First-principles data

When Al₂NiSr [R3̄m] is calculated with r2SCAN meta-GGA, the energy of formation is -0.37 eV/atom.